At the PBE level, AuSnTeSe [R3m] shows a formation energy of -0.15 eV/atom.
At the PBEsol level, Ni4Bi3Sb [P-3m1] (P-3m1 ordered phase, 50% dissimilar pairs) shows a formation energy of -0.12 eV/atom.
At the PBEsol level, BaPbHf2O6 [P4/mmm] shows a formation energy of -3.03 eV/atom.
At the SevenNet-0 (machine-learned potential) level, LaYSc2O6 [R32] shows a formation energy of -3.51 eV/atom.
According to PBE, ZrCd3 [I4/mmm] (remark: doubtful: it includes the strain energy of another functional's geometry) has a formation energy of -0.07 eV/atom.
At the LDA level, ordered W0.5Mo0.5STe [P-6m2] (remark: doubtful: it includes the strain energy of another functional's geometry) shows a formation energy of -0.60 eV/atom.
At the PET-MAD-S 1.6 (machine-learned potential) level, ordered Hf0.25Zr0.25Ti0.5S2 [P422] shows a formation energy of -1.43 eV/atom.
At the rev-vdW-DF2 level, an atomically thin sheet of MoReSe4 shows a formation energy of -0.29 eV/atom.
According to MACE-MPA-0 (machine-learned potential), Cr3Si-type V3Pt has a formation energy of -0.43 eV/atom.
According to MACE-MPA-0 (machine-learned potential), Pb3CdTe4 [Imma] has a formation energy of -0.39 eV/atom.
At the PET-OMat-S (machine-learned potential) level, NbW4Ge3Si7 [Cm] shows a formation energy of -0.23 eV/atom.
According to SevenNet-0 (machine-learned potential), tin monoxide [Cmce] (remark: doubtful: it includes the strain energy of another functional's geometry) has a formation energy of -1.20 eV/atom. Experiment gives SnO (P4/nmm) a formation enthalpy of -68.4 kcal/mol (single crystal, 298 K).
At the revPBE level, MgMn4O8 [F-43m] (remark: doubtful: it includes the strain energy of another functional's geometry) shows a formation energy of -1.73 eV/atom.
At the AM05 level, TaVO5 [P2/m] shows a formation energy of -2.52 eV/atom.
At the PBE+D3(BJ) level, Ba2SrSnH8 [P4mm] shows a formation energy of -0.36 eV/atom.
According to r2SCAN, TiMoS2Se2 [P-6m2] (remark: doubtful: it includes the strain energy of another functional's geometry) has a formation energy of -1.03 eV/atom.